orthorhombic MgZr$_4$In [#65] was studied in r2SCAN meta-GGA, where its imaginary dielectric function ε$_2$ (interband only) at 0.5 eV equals 69, its imaginary dielectric function ε$_2$ (interband only) at 0.75 eV equals 38, its imaginary dielectric function ε$_2$ (interband only) at 1 eV equals 32, its imaginary dielectric function ε$_2$ (interband only) at 1.25 eV equals 32, its imaginary dielectric function ε$_2$ (interband only) at 1.5 eV equals 30 and its imaginary dielectric function ε$_2$ (interband only) at 2 eV equals 22.
hexagonal SrPt$_2$Cu$_3$ [#191] was studied in r2SCAN meta-GGA, where its imaginary dielectric function ε$_2$ (interband only) at 3 eV equals 9.0 and its imaginary dielectric function ε$_2$ (interband only) at 5 eV equals 5.0.
Within r2SCAN meta-GGA, monoclinic Y$_3$AuGe$_3$ [#12] is found to have an imaginary dielectric function ε$_2$ (interband only) at 3 eV of 15 and an imaginary dielectric function ε$_2$ (interband only) at 5 eV of 8.5.
ZnInGa6 [P4/mmm] was studied in r2SCAN meta-GGA, where its imaginary dielectric function ε$_2$ (interband only) at 0.5 eV equals 201, its imaginary dielectric function ε$_2$ (interband only) at 0.75 eV equals 121, its imaginary dielectric function ε$_2$ (interband only) at 1 eV equals 67, its imaginary dielectric function ε$_2$ (interband only) at 1.25 eV equals 64, its imaginary dielectric function ε$_2$ (interband only) at 1.5 eV equals 52 and its imaginary dielectric function ε$_2$ (interband only) at 2 eV equals 16.
Within r2SCAN meta-GGA, tetragonal La$_2$Ag$_3$ZnAl$_4$ [#115] is found to have an imaginary dielectric function ε$_2$ (interband only) at 3 eV of 8.9 and an imaginary dielectric function ε$_2$ (interband only) at 5 eV of 7.7.
Within r2SCAN meta-GGA, orthorhombic HfGaSn [#63] is found to have an imaginary dielectric function ε$_2$ (interband only) at 3 eV of 18 and an imaginary dielectric function ε$_2$ (interband only) at 5 eV of 12.
Within r2SCAN meta-GGA, hexagonal Ba$_5$In$_5$Sn [#187] is found to have an imaginary dielectric function ε$_2$ (interband only) at 3 eV of 13 and an imaginary dielectric function ε$_2$ (interband only) at 5 eV of 4.3.
K2Sc2Bi2S [I4/mmm] was studied in r2SCAN+rVV10, where its imaginary dielectric function ε$_2$ (interband only) at 3 eV equals 8.2 and its imaginary dielectric function ε$_2$ (interband only) at 5 eV equals 4.5.
rhombohedral CaPt$_2$Zn [#166] was studied in r2SCAN meta-GGA, where its imaginary dielectric function ε$_2$ (interband only) at 0.5 eV equals 82, its imaginary dielectric function ε$_2$ (interband only) at 0.75 eV equals 53, its imaginary dielectric function ε$_2$ (interband only) at 1 eV equals 39, its imaginary dielectric function ε$_2$ (interband only) at 1.25 eV equals 25, its imaginary dielectric function ε$_2$ (interband only) at 1.5 eV equals 19 and its imaginary dielectric function ε$_2$ (interband only) at 2 eV equals 17.
Within r2SCAN meta-GGA, orthorhombic SrYPt$_{10}$ [#47] is found to have an imaginary dielectric function ε$_2$ (interband only) at 3 eV of 12 and an imaginary dielectric function ε$_2$ (interband only) at 5 eV of 6.2.
tetragonal Y$_2$Pt$_3$ZnSi$_4$ [#115] was studied in r2SCAN meta-GGA, where its imaginary dielectric function ε$_2$ (interband only) at 0.5 eV equals 59, its imaginary dielectric function ε$_2$ (interband only) at 0.75 eV equals 33, its imaginary dielectric function ε$_2$ (interband only) at 1 eV equals 19, its imaginary dielectric function ε$_2$ (interband only) at 1.25 eV equals 15, its imaginary dielectric function ε$_2$ (interband only) at 1.5 eV equals 14 and its imaginary dielectric function ε$_2$ (interband only) at 2 eV equals 11.
Within r2SCAN meta-GGA, orthorhombic NiPtSi [#62] is found to have an imaginary dielectric function ε$_2$ (interband only) at 3 eV of 9.8 and an imaginary dielectric function ε$_2$ (interband only) at 5 eV of 7.5.